| Crystal | Symmetry | System | Method | Calculated smallest direct gap [eV] |
|---|---|---|---|---|
| silver(I) tellurite(001) | P2₁/c | 10.8 Å thick | DFT-HSE06 | 3.376 |